Simulation summary

With DFT (r2SCAN), we obtain for a (001) film of Ti4Nb2Mo (about 12 Å thick ({11-20} on the underlying hexagonal axes), with Ta for the outermost Nb) a density of electronic states g(E) within roughly 0.2 eV on either side of the Fermi level of 1.323 states/eV per atom.

Calculations on the (110) surface of monoclinic Y3Cu4Si2 (C2/m) (7.6 Å film) with hybrid DFT (HSE06) yield a density of electronic states g(E) within roughly 0.2 eV on either side of the Fermi level of 0.421 states/eV per atom.